Calculated properties

## Cd1 Li2 S4 Sn1 (I4̄2m), (001) biaxial strain, ε = +3%
PBEsol+D3(BJ) results
energy difference ΔE with respect to the unstrained lattice: 5.523 meV/atom
mean in-plane normal stress in the tension-positive convention: 1.337 GPa

## 6H-SiC (P63mc), -1% biaxial strain in the (10-10) plane
PET-MAD-S 1.6 (machine-learned potential) results
energy difference ΔE with respect to the unstrained lattice: 3.323 meV/atom
mean in-plane normal stress in the tension-positive convention: -5.217 GPa

## Cd1 Pt1 W1 (P4/nmm), (001) biaxial strain, ε = -1.5%
MACE-MPA-0 (machine-learned potential) results
energy difference ΔE with respect to the unstrained lattice: 7.358 meV/atom
mean in-plane normal stress in the tension-positive convention: -4.789 GPa

## L12 TiPd₃, (111) biaxial strain, ε = +1.5%
MEAM (force field) results
energy difference ΔE with respect to the unstrained lattice: 5.608 meV/atom
mean in-plane normal stress in the tension-positive convention: 3.860 GPa